- cubic MgO(100) deposited on cubic Rh(100): r2SCAN+rVV10 (remark: an idealized interface; this method failed its lab check) inverse interface capacitance with relaxed ions -1.3 m²/F, added equivalent oxide thickness with relaxed ions -0.5 Å
- orthorhombic CaZrO3(100) deposited on tetragonal IrO2(100): r2SCAN+rVV10 (remark: an idealized interface; this method failed its lab check) inverse interface capacitance with relaxed ions 1.1 m²/F, added equivalent oxide thickness with relaxed ions 0.4 Å
- tetragonal TeO2(101) deposited on cubic Ta(100): r2SCAN+rVV10 (remark: an idealized interface; this method failed its lab check) inverse interface capacitance with relaxed ions 1.1 m²/F, added equivalent oxide thickness with relaxed ions 0.4 Å
- Pm-3m LaAlO3(110) on Fm-3m CoSi2(110): r2SCAN+rVV10 (remark: an idealized interface; this method failed its lab check) inverse interface capacitance with relaxed ions 0.7 m²/F, added equivalent oxide thickness with relaxed ions 0.2 Å
- SiO2(001) [P41212] deposited on cubic HfN(100): r2SCAN+rVV10 (remark: an idealized interface; this method failed its lab check) inverse interface capacitance with relaxed ions -0.2 m²/F, added equivalent oxide thickness with relaxed ions -0.1 Å
- orthorhombic PbZrO3(001) (distorted by relaxation) deposited on cubic TiC(100): r2SCAN+rVV10 (remark: it rests on a soft mode; an idealized interface; this method failed its lab check) inverse interface capacitance with relaxed ions 0.7 m²/F, added equivalent oxide thickness with relaxed ions 0.2 Å
- HfO2(010) [Pbca] deposited on cubic HfN(100): r2SCAN+rVV10 (remark: an idealized interface; this method failed its lab check) inverse interface capacitance with relaxed ions 0.6 m²/F, added equivalent oxide thickness with relaxed ions 0.2 Å
- cubic LaAlO3(110) (distorted by relaxation) deposited on graphene: r2SCAN+rVV10 (remark: an idealized interface; this method failed its lab check) inverse interface capacitance with relaxed ions 8.5 m²/F, added equivalent oxide thickness with relaxed ions 2.9 Å